DFT results

According to PET-OMAD-S (machine-learned potential), K2TaNbO6 (space group R3) has an enthalpy of mixing ΔH_mix from the R-3 end members KNbO3 and KTaO3 of 1.717 meV per atom.